First-principles data

Compound; Space group; System; Method; Remark; Result
dried a-SiO₂ with strained, exposed Si atoms and 1.4 free OH groups per nm²; -; C atom (bonded to 3 H and C) of intact adsorbed butanal, surface coverage 0.69 nm⁻²; r²SCAN on r²SCAN+rVV10 geometries; "one small patch, and a learned potential made the glass; the surface is metastable, as it has a lower form; at best metastable, as a reacted form is lower"; "Q_Bader of C (ground state) 0.03 e; q_Bader(C) with the core hole (hole charge included) -1.11 e; number of electrons gained by the adsorbate on core-hole formation from Bader analysis, which overestimates the charge transfer 0.06"
clean Ru(0001) surface; -; "C atom (bonded to 2 H and 2 C; 3.4 Å above the adsorbate-free surface's top heavy atom) of intact adsorbed HexSH, surface coverage 0.99 nm⁻²"; r²SCAN on r²SCAN+rVV10 geometries; at best metastable, as a reacted form is lower; "Q_Bader of C (ground state) 0.08 e; q_Bader(C) with the core hole (hole charge included) -1.05 e; number of electrons gained by the adsorbate on core-hole formation from Bader analysis, which overestimates the charge transfer 0.49"
amorphous Al2O3 with 7.2 OH per nm²; -; "C atom (in C2H4O; bonded to 3 H and C) of reacted MeCHO (bonded to the surface, from which H2O came loose), coverage 0.90 per nm²"; r²SCAN on r²SCAN+rVV10 geometries; "one small patch, and a learned potential made the glass; the surface is metastable, as it has a lower form; other products may be lower"; "Q_Bader of C (ground state) -0.02 e; q_Bader(C) with the core hole (hole charge included) -1.16 e; number of electrons gained by the adsorbate on core-hole formation from Bader analysis, which overestimates the charge transfer 0.18"
NiAl; Pm-3m; diffusion of interstitial C, at the top of the highest barrier on the 3D diffusion pathway, 2 Ni and 2 Al neighboring C; DFT-r2SCAN; -; "Bader charge on C -1.98 e; carbon atomic volume V from Bader partitioning 12.1 Å3"
hydroxylated m-HfO₂(-111) with terminal and bridging OH coverages of 2.3 and 2.3 nm⁻²; -; "C atom (bonded to O and Ru; one of 3 alike) of intact adsorbed tricarbonyl(1,3-cyclohexadiene)ruthenium, surface coverage 0.76 nm⁻²"; r²SCAN on r²SCAN+rVV10 geometries; -; "Q_Bader of C (ground state) 1.00 e; spread of initial-state C 1s binding-energy shifts over like sites (maximum minus minimum) 0.26 eV"
clean β-Si₃N₄(0001) slab; -; C atom (bonded to 2 C and O, and to N of the surface) of intact adsorbed acetylacetone (enol), surface coverage 0.67 nm⁻²; r²SCAN on r²SCAN+rVV10 geometries; "the surface is metastable, as it has a lower form; at best metastable, as a reacted form is lower"; "Q_Bader of C (ground state) 0.78 e; q_Bader(C) with the core hole (hole charge included) -0.26 e; number of electrons gained by the adsorbate on core-hole formation from Bader analysis, which overestimates the charge transfer 0.73"
clean Mo(110) surface; -; "C atom (bonded to 2 H and 2 C; one of 2 alike) of intact adsorbed Ru(EtCp)2, surface coverage 0.89 nm⁻²"; r²SCAN on r²SCAN+rVV10 geometries; partly dissociated, with a bond stretched by over 18%; "Q_Bader of C (ground state) 0.07 e; q_Bader(C) with the core hole (hole charge included) -1.08 e; number of electrons gained by the adsorbate on core-hole formation from Bader analysis, which overestimates the charge transfer 0.72"
NH₂/H-terminated Si(100)-(2×1) (one of each per dimer, all NH₂ on the same side of the dimer row); -; "C atom (in C3H9Si; bonded to 3 H and Si; one of 3 alike) of the adsorbed product of the step N-H* + SiMe3(NMe2) → N-SiMe3* + HNMe2, surface coverage 0.85 nm⁻²"; r²SCAN on r²SCAN+rVV10 geometries; the product may have lower forms; "Q_Bader of C (ground state) -0.76 e; q_Bader(C) with the core hole (hole charge included) -1.40 e; number of electrons gained by the adsorbate on core-hole formation from Bader analysis, which overestimates the charge transfer 0.09; spread of initial-state C 1s binding-energy shifts over like sites (maximum minus minimum) 0.18 eV"
bare Cu(111); -; C atom (bonded to 3 H and Ga) of intact adsorbed GaMe, coverage 1.14 per nm²; r²SCAN on r²SCAN+rVV10 geometries; the hole is probably overscreened in this small cell; "q_Bader(C) with the core hole (hole charge included) -1.21 e; number of electrons gained by the adsorbate on core-hole formation from Bader analysis, which overestimates the charge transfer 0.77"
clean Ir(111) surface; -; "C atom (in CH3; bonded to 3 H, and to Ir of the surface) of reacted AlHMe2 (split into CH3Al (on Ir), H (on Ir) and CH3 (on Ir)), surface coverage 0.98 nm⁻²"; r²SCAN on r²SCAN+rVV10 geometries; other products may be lower; "Q_Bader of C (ground state) -0.15 e; q_Bader(C) with the core hole (hole charge included) -1.10 e; number of electrons gained by the adsorbate on core-hole formation from Bader analysis, which overestimates the charge transfer 0.69"